Calculated properties

Compound  Space group  Method  Result
C10H6CuN6O8  P-1  r²SCAN+rVV10  bulk modulus K 20 GPa
Cs2LaCuCl6  Fm-3m  r²SCAN+rVV10  electron density-of-states effective mass 32 m_0; effective DOS Nc (T = 300 K) 4.6e+21 cm^-3; energy distance from the lowest conduction band to the next 0.05 eV; effective mass of holes 2.7 m_0; hole DOS effective mass 15 m_0; effective density of states in the valence band at room temperature 1.4e+21 cm^-3
AgGeF6  P-1  DFT-r2SCAN  nearest-neighbour Ge–F distance 1.76 angstrom; nearest-neighbour Ag–F distance 2.12 angstrom
MgTiPd  P4/nmm, no. 129  DFT-r2SCAN  imaginary part of the interband dielectric function at 0.5 eV 61; imaginary part of the interband dielectric function at 0.75 eV 28; imaginary part of the interband dielectric function at 1 eV 22; imaginary part of the interband dielectric function at 1.25 eV 27; imaginary part of the interband dielectric function at 1.5 eV 38; imaginary part of the interband dielectric function at 2 eV 26
FeC₄O₄·2H₂O  R3̄, no. 148  r²SCAN+U+rVV10  hull distance 213 meV per atom; ρ 1.86 g/cm^3
ScFe₂Ga  Pmma, no. 51  DFT-r2SCAN  electronic density of states at the Fermi level N(EF) 0.57 per eV per atom
La₁₂Ni₆Bi  Im3̄, no. 204  DFT-r2SCAN  number of electrons outside the atoms per formula unit 0.48
Ru(HF₂)F₄  P1̄, no. 2  DFT-HSE06  calculated direct band gap 3.19 eV